Simulation summary

HSE06 on r2SCAN geometries run on amorphous oxide of In and Ga in the atomic ratio 2:1, In atom (bonded to 6 O; 3.78 Å from the defect) at an O vacancy holding one H (charge -1; as H on metal; the missing O was bonded to 1 In and 2 Ga; nearest metals Ga at 1.7 Å, Ga at 1.9 Å, In at 1.9 Å, In at 3.2 Å and In at 3.3 Å) (remark: such values missed their lab check, which had only other elements; a learned potential made the glass; it may ionize in a larger cell; metals trap two of the electrons, and in HSE06 such forms are almost never as stable as charge +1) finished: QCC C_Q for In-115 = -232 MHz
ωB97M-V/SMD//B3LYP-D4 run on intermediate 2 of Ti-O bond cleavage of Ti(OH)2F-OTi(OH)3, a cluster model of TiO2, by H2O2 in water with the O-O bond of H2O2 kept intact, 3 further explicit waters, etchant at 1 mol/L, a path on which the metal first binds the new group; at this point: with the bond whole and a new group other than water on the metal finished: Wiberg bond order (WBO) of the titanium–oxygen bond to the leaving group = 0.66
transition-state theory on HSE06-D3(BJ)//r2SCAN+rVV10 run on α-cristobalite SiO2(101) slab terminated by 4.9 single Si–OH groups per nm² of surface, etch step (*NH)SiF(CH3)2 + HF(g) → *NH2 + SiF2(CH3)2(g) (HF breaking the last Si-N back bond), A_cell = 1.63 nm² (remark: r2SCAN+rVV10 missed its lab check on barriers) finished: log base 10 of the number of barrier crossings per second per open site from the gas at 25 °C and 1 Torr = -2.0, log base 10 of the number of barrier crossings per second per open site from the gas at 250 °C and 1 Torr = 0.0, log base 10 of the number of barrier crossings per second per open site from the gas at 600 °C and 1 Torr = 1.2, decadic logarithm of the barrier-crossing rate constant in s⁻¹ from the adsorbed state at 25 °C = 2.5, decadic logarithm of the barrier-crossing rate constant in s⁻¹ from the adsorbed state at 250 °C = 6.6, decadic logarithm of the barrier-crossing rate constant in s⁻¹ from the adsorbed state at 600 °C = 8.8
PBEsol on r2SCAN geometries run on AlMo3 in Pm-3n, Ni solute, rich limits from the elemental reference phases or the onset of spontaneous vacancy formation, neglecting secondary compound phases (remark: the same calculation in r2SCAN missed its lab check; this route is in doubt) finished: Mo-rich equilibrium activation enthalpy of diffusion via V_Mo, with its most stable site as the zero of energy = 6.76 eV, Al-rich equilibrium activation enthalpy of diffusion via V_Mo, with its most stable site as the zero of energy = 5.42 eV
HSE06 on r2SCAN geometries run on amorphous In-Ga-Zn oxide (In:Ga:Zn = 2:1:3), Zn atom (neighbours O at 1.99, 2.02 and 2.06 Å; H at 1.61 Å; nearest metal Zn at 2.69 Å; 1.61 Å from the defect) at an O vacancy holding one H (charge -1; as H on metal; the missing O was bonded to 2 In and 2 Zn; nearest metals In at 1.4 Å, In at 2.3 Å, Zn at 2.4 Å, Zn at 3.1 Å and Zn at 3.1 Å) (remark: such values missed their lab check; a learned potential made the glass; it may ionize in a larger cell; metals trap two of the electrons, and in HSE06 such forms are almost never as stable as charge +1) finished: C_Q (e²qQ/h) of ⁶⁷Zn = -21.0 MHz, quadrupolar asymmetry parameter η_Q = 0.72
r2SCAN on r2SCAN+rVV10 geometries run on P-substituted γ-InSe (R3m, 6.25% P on the Se site, 1.1×10²¹ cm⁻³), bulk layered crystal, periodic array of neutral dopants, site beside 3 In (in its layer's lower half, along z), at the undoped r2SCAN+rVV10 lattice, site symmetry 3m (remark: the same calculation in HSE06 missed its lab check; another form is close in energy, and other methods may prefer it) finished: change in conductivity effective mass on including SOC (pristine host, rigid-band model, same hole density) = 1 %
HSE06 ΔSCF on r2SCAN+rVV10 geometries run on AlN(0001) with 3/4 ML of F (1 ML = one per top-layer Al atom), N atom (bonded to 2 C, and to Al of the surface) of intact adsorbed pyridine, adsorbed at an areal density of 1.00/nm² (remark: not checked against measurements; the slab has an unscreened polarization field; a bond of the surface opens) finished: N 1s core-level shift vs. N bonded to 2 C in gas-phase pyridine = 1.33 eV
r2SCAN on HSE06 geometries run on MgO in Fm-3m, point defect Os_Mg, charge -1, spin 1/2, about D4h symmetry, nucleus: O with 5 Mg at 1.90 to 2.07 Å and 1 Os at 2.43 Å, 2.43 Å from the atom with the most spin, mean of 2 alike finished: quadrupolar coupling constant χ of oxygen-17 = -0.37 MHz, ∫(ρ↑ − ρ↓) dV over the atom's Voronoi cell = 0.123 electrons
harmonic transition-state theory on r2SCAN+rVV10//rev-vdW-DF2 run on the reaction Al(C2H5)2(Cp)* → Al(C2H5)(Cp)* + C2H5* on Al/Cu-terminated η2-CuAl(001) (axes b < c < a) (remark: the same calculation in rev-vdW-DF2 missed its lab check on barriers; an adsorbate's ring lies on the surface, and has nearly left its metal) finished: decadic logarithm of the forward rate coefficient in s⁻¹ at 200 °C = 12.1, decadic logarithm of the forward rate coefficient in s⁻¹ at 300 °C = 12.5, decadic logarithm of the forward rate coefficient in s⁻¹ at 400 °C = 12.8
r2SCAN+rVV10 run on polar orthorhombic (Pca21) Hf0.5Zr0.5O2 with Sr on 6.25% of the cation sites and compensating vacancies on 3.12% of the O sites, (111) film at -2% biaxial strain, one quasi-random Hf15Zr15Sr2O62 cell, uniform polarization reversal with oxygen crossing the cation planes, through Pbcm (remark: not checked against measurements) finished: ferroelectric switching barrier = 117.8 meV per formula unit, energy difference between the reversed and initial states at fixed dopant positions = 0.6 meV per formula unit, half of the polarisation reversal 2P_s along the c-axis = 61.9 μC/cm², out-of-plane P_s = 36.9 μC/cm²
transition-state theory on CCSD(T)//PBE0-D3(BJ) run on gas-phase reaction Sc(OMe)3 + NH3 → Sc(NH2)(OMe)2 + MeOH (remark: not checked against measurements; the saddle lies below the separated products; the reactants first form a complex; the barrier from the reactants' complex may be much higher) finished: log10 of the rate per molecule in s⁻¹ at a co-reactant partial pressure of 100 Pa and 200 °C = -0.4
HSE06 hybrid DFT run on amorphous indium gallium oxide (In:Ga = 1:1 in atomic ratio) with interstitial chlorine, E_F at the CBM, referenced to ½Cl2 (remark: a learned potential made the glass; not checked against measurements) finished: standard deviation of the site-dependent formation energy for the charge state q = -1 = 0.30 eV
r2SCAN meta-GGA run on borosilicate glass (4 B : 15 Si) with a single Ni interstitial, charge state q = +1, arithmetic mean over cells (remark: the glass is a bond-switching model) finished: q_Bader(Ni) at the migration saddle = 0.81 e, N↑ − N↓ at the saddle point of migration = 1 Bohr magnetons, closest-atom distance from Ni in the transition-state configuration for migration = 2.07 angstrom, network deformation energy of the glass in the activated state of the diffusion hop = 0.82 eV
r2SCAN meta-GGA run on amorphous oxide of Ga and Zn in the atomic ratio 1:2, O atom (bonded to 3 Zn; 3.87 Å from the defect) at interstitial H (charge -1; as H on metal; nearest metals Zn at 1.6 Å, Zn at 1.7 Å, Zn at 2.0 Å, Zn at 2.7 Å and Zn at 3.4 Å) (remark: not checked against measurements; a learned potential made the glass; usually not the lowest form at this charge; without the cell's charged background, about 0.2 eV higher per unit of positive charge; with the core hole its sign may differ) finished: initial-state oxygen 1s core-electron binding energy minus its mean value in the film without defects = -0.58 eV, change in the atom's initial-state O 1s binding energy on introducing the defect = -0.09 eV
HSE06 hybrid DFT run on diamond (C), (Al_C + S_C) complex, charge 0, spin 1/2, about Cs symmetry, nucleus: C with 4 C at 1.48 to 1.55 Å, 2.64 Å from the atom with the most spin, mean of 2 alike finished: smallest-magnitude principal component of the carbon-13 HFC tensor = 6.11 MHz, ¹³C hyperfine principal value A_2 (intermediate in magnitude) = 6.63 MHz, principal ¹³C hyperfine coupling constant of largest magnitude = 15.1 MHz, core-polarization contribution to the ¹³C isotropic hyperfine coupling constant = -1.11 MHz
r2SCAN+rVV10 run on bare β-Si3N4(10-10), surface N atom (bonded to 4 Si; 1.9 Å below the adsorbate-free surface's top heavy atom) beside intact adsorbed acetic acid, coverage 0.76 per nm² (remark: at best metastable, as a reacted form is lower; a bond of the surface opens) finished: length of the shortest nitrogen–silicon bond = 1.85 angstrom, largest bond length d(N–Si) = 2.01 angstrom
PBEsol on r2SCAN geometries run on a-HfO2, initially bare, with O swapped for 2 Cl at 2.5 nm⁻², recoil ejection of HfCl4 from the surface, HfCl4 kicked as a unit along the outward surface normal, shared ligands included, bound by 2 Hf-O and 4 Cl-Hf bonds, Hf 2.38 Å below the topmost atom, 1.19 nm² supercell, T = 0 K (remark: not checked against measurements; a learned potential made the glass) finished: unrelaxed removal energy of neutral HfCl4 (all atoms fixed) = 13.55 eV
r2SCAN+rVV10 run on a shorted capacitor of tetragonal (P4mm) PbZr0.5Ti0.5O3 (001) between Ni-ended NiAl(001) electrodes, 17 cation planes thick, ending in (Zr,Ti)O2, ordered alloy, CsCl-type NiAl strained to fit the film, abrupt single-domain model, planes counted from the interface that the polarization points away from (remark: not checked against measurements) finished: average cation charge from Bader analysis in cation layer 1 = 2.38 e, average cation charge from Bader analysis in cation layer 2 = 1.41 e, average cation charge from Bader analysis in cation layer 3 = 2.46 e, average cation charge from Bader analysis in cation layer 4 = 1.40 e, average cation charge from Bader analysis in cation layer 5 = 2.46 e, average cation charge from Bader analysis in cation layer 6 = 1.40 e
HSE06 hybrid DFT run on a-La2O3/a-SiO2 interface with a nearby oxygen vacancy, z = 1.8 Å into amorphous La2O3, with z = 0 at interface 1 (remark: one site in one model; a metastable level; the glass itself may hold the carrier; a nearby site is lower; a lower state of another sort isn't counted; this method missed its lab check) finished: (+1/0) charge transition level above the VBM of amorphous La2O3 = 4.18 eV
HSE06 (partly with r2SCAN force constants) + T-matrix and Boltzmann transport run on diamond cubic Si in Fd-3m, interstitial Co, charge +1, 2 unpaired electrons, no free-carrier scattering, 1e20 defects/cm³ (remark: the same calculation in r2SCAN missed its lab check on dopants that give free carriers; leaves out scattering by the defect's spin or reorientation) finished: average inverse relaxation time for phonon-defect scattering at 1 THz (force-constant change ΔK only) = 0.0025 ns⁻¹, average inverse relaxation time for phonon-defect scattering at 1.5 THz (force-constant change ΔK only) = 0.016 ns⁻¹, average inverse relaxation time for phonon-defect scattering at 2 THz (force-constant change ΔK only) = 0.069 ns⁻¹, average inverse relaxation time for phonon-defect scattering at 3 THz (force-constant change ΔK only) = 1.1 ns⁻¹, average inverse relaxation time for phonon-defect scattering at 4 THz (force-constant change ΔK only) = 15 ns⁻¹, average inverse relaxation time for phonon-defect scattering at 6 THz (force-constant change ΔK only) = 34 ns⁻¹
r2SCAN-D4//ωB97X-D3(BJ) run on the gas-phase oxidative addition Rh(CH2CHCH2)(CO) + CH3OH → RhH(CH2CHCH2)(CH3O)(CO) (remark: the same calculation in ωB97M-V missed its lab check on activation energies) finished: ΔH‡ (298 K, singlet path, vs. separated reactants) = 5.6 kJ mol⁻¹
r2SCAN meta-GGA run on amorphous oxide of In and Zn in the atomic ratio 1:3, Zn atom (bonded to 4 O; to 5 O without the defect; 3.95 Å from the defect) at an O vacancy (charge +2; the missing O was bonded to 4 Zn; nearest metals Zn at 1.9 Å, Zn at 2.1 Å, Zn at 2.4 Å, Zn at 2.9 Å and Zn at 2.9 Å) (remark: such values missed their lab check; a learned potential made the glass) finished: C_Q (e²qQ/h) of ⁶⁷Zn = 14.5 MHz, quadrupolar asymmetry parameter η_Q = 0.52
r2SCAN+rVV10 run on Hf0.25Zr0.75O2 (polar orthorhombic Pca2₁) doped with Mg on 3.12% of the cation sublattice and charge-balanced by vacancies on 1.56% of O sites, 0 GPa, Zr24Hf7MgO63 quasirandom supercell, single configuration finished: volume per cation = 33.71 Å³, average polar anion displacement relative to the fluorite structure = 0.273 angstrom
HISS run on O vacancy with added H near the SiO2/Si(001) interface, z = 0.5 Å into amorphous SiO2, with z = 0 at interface 1 (remark: one site in one model; a metastable level in HSE06; the passivant doesn't stay bonded at the defect; its rebonding leaves an atom further out short of a bond; the same calculation in HSE06 missed its lab check) finished: (+3/+2) charge transition level above the Si VBM = 0.04 eV
r2SCAN+rVV10 run on hydrogenated amorphous carbon (a-C:H) with 36% H (modelled as C96H54), reaction C=C + HCl → C(Cl)-CH of one molecule with one C=C bond, at one 1.34 Å bond picked for a low transition state, with the attacked C bonded to 3 C, and the double bond's other C to 1 H and 2 C at angles of 119° and 126° to the bond (remark: this method missed its lab check on reaction energies; the glass is a bond-switching model) finished: overall reaction energy from the free gas molecule and guest-free glass to the product (negative if downhill) = -0.57 eV
rev-vdW-DF2 run on bare rutile TiO2(110), ordered monolayer of the phosphonic acid C7H9O3P (R-PO(OH)2 → RPO3H* + H*, R = benzyl, H* on a surface anion), 5.23 molecules per nm², 2 per cell (remark: this kind of calculation missed its lab check; sensitive to the slab's thickness; such tilts were far too large; not every molecule is bonded to the surface; protons moved, so the layer isn't quite the equation's product) finished: mean chain tilt from the substrate normal = 15 °
optB88-vdW//rev-vdW-DF2 run on SiHCl3(ads) → SiCl3(ads) + H(ads) on Mo3Si(110) (Si termination, I precoverage 5.9 nm⁻²), slab cell with a surface area of 1.35 nm² (remark: the same calculation in rev-vdW-DF2 missed its lab check on clean surfaces' barriers; the barrier may be too high, as the path starts above the reactants' lowest state; the layer rearranges into a higher form than its reference, and a lower one may exist; it binds differently on the clean surface; the clean surface's value is doubtful) finished: change in transition-state energy from the clean surface, with both energies relative to the gas = 1.83 eV
r2SCAN+rVV10 run on a free-standing (-111) film of 6 cation layers cut from monoclinic (P21/c) Hf0.5Zr0.5O2, Hf and Zr in alternate planes, bare, doped with 1 N for O and 1 F for O per 44 Å² cell, dopants in the outermost cation layer (remark: this method missed its lab check) finished: E_seg relative to the film center (negative favors segregation) = -0.713 eV per N
DLPNO-CCSD(T)/CBS//B3LYP-D4 plus ωB97M-V/SMD solvation run on aqueous-phase reaction of HF2⁻ with Si(SiH3)F2-SiH3 (Si cluster model) that breaks the Si-Si bond, no further explicit waters, etchant at 1 mol/L, associative path (remark: this method missed its lab check; no saddle was found, so a constrained structure stands in for it; in ωB97M-V/SMD it lies below a neighboring minimum, so is no barrier from that side; with so few waters the separated reactants lie too high, so the etchant seems too reactive) finished: relative Gibbs energy of TS1 (Si-F formation, 25 °C, separated reactants taken as zero) = 22.0 kJ mol⁻¹
HSE06 (relaxed in HSE06) run on interstitial H in amorphous SnO2, 16 sampled sites that can trap electrons, Fermi level at the conduction band minimum (remark: a learned potential made the glass; not checked against measurements) finished: sites stable in the +1 charge state, as a share of all sites = 100 %
r2SCAN meta-GGA run on amorphous oxide of In and Zn in the atomic ratio 1:1, In atom (with a share of the trapped electrons; neighbours O at 2.11, 2.11 and 2.18 Å; nearest metal Zn at 2.90 Å; 1.37 Å from the defect) at an O vacancy (charge 0; the missing O was bonded to 2 In and 2 Zn; nearest metals In at 1.4 Å, Zn at 1.7 Å, In at 2.6 Å, Zn at 2.7 Å and Zn at 3.0 Å) (remark: not checked against measurements; a learned potential made the glass; it may ionize in a larger cell; with the core hole its sign may differ) finished: initial-state indium 1s core-electron binding energy minus its mean value in the film without defects = 0.41 eV, change in the atom's initial-state In 1s binding energy on introducing the defect = 0.34 eV
r2SCAN meta-GGA run on monoclinic (P21/c) Hf0.5Zr0.5O2 with Sc on 6.25% of the cation sites and H on 3.12% of the anion sites, stress-free, one quasi-random Hf15Zr15Sc2O62H2 cell (remark: not checked against measurements) finished: shortest lattice parameter of the pseudocubic cell = 5.137 angstrom, intermediate pseudocubic lattice constant = 5.187 angstrom, longest cell edge in the pseudocubic setting = 5.311 angstrom